We ran r2SCAN on the 13 O atoms (those within 4 Å of the defect) at an O vacancy (charge +2; the missing O was bonded to 2 In and 2 Zn; nearest metals Zn at 2.1 Å, Zn at 2.3 Å, In at 2.4 Å, In at 2.4 Å and Zn at 2.8 Å) in amorphous In-Zn oxide (In:Zn = 1:2) (remark: not checked against measurements; a learned potential made the glass; includes a lasting rearrangement of the glass; without the cell's charged background, about 0.2 eV higher per unit of positive charge) and found that its mean initial-state O 1s binding-energy shift (relative to the same atoms without the defect) is 0.07 eV.